According to PBE, HgSiSb₂ (R3m, rhombohedral) has a near-Fermi-level density of states (DOS, window half-width ≈ 0.2 eV) of 0.348 states/eV per atom. According to PBE, a 2D form of ordered W₀.₅Mo₀.₅O₃ (ε_biax = -1.5% in plane) has an energy relative to the unstrained structure of 7.248 meV/atom and an average in-plane stress (tensile positive) of -4.153 N/m.